{"formula": "antiperovskite PdNi₃N", "xc": "r2SCAN", "nearest neighbours (Ni–N) [Å]": 1.88, "nearest neighbours (Ni–Pd) [Å]": 2.66}